Calculated properties

LDA run on ZrGeO4 in R-3m finished: theoretical electronic band gap = 1.60 eV
PBEsol run on MgLi₂PbS₄ in #121 finished: compression modulus = 39 GPa